r2SCAN meta-GGA predicts that the H_i defect in GaP (N↑ − N↓ equivalent to 1 μB at q = 0 and 0 μB at q = -1, higher-lying local minimum at q = -1) (remark: one charge is never the lowest (negative U); this method missed its lab check) has an acceptor ionization energy (0/1-) of 1.33 eV and a (0/1-) charge transition level below the CBM of 0.52 eV.

HSE06 hybrid DFT gives the Se_Ge defect in Ge (lowest-energy configuration for each charge state) a (1+/0) charge transition level above the VBM of 0.49 eV, a shift per unit pressure of the (+1/0) defect level measured from the valence band edge, ET − EV of 24 meV/GPa and a pressure coefficient of EC − ε(+1/0) of 27 meV/GPa. As measured, Ge (Fd-3m) has a defect level below the conduction band of 0.28 eV (for Se, 300 K, donor).